SiMe4 adsorbed on bare W(110), non-dissociative adsorption, θ = 0.88 nm⁻² by r2SCAN+rVV10 → shortest bond from adsorbate H to surface W 2.30 Å, largest change in C-H bond length on adsorption 0.024 Å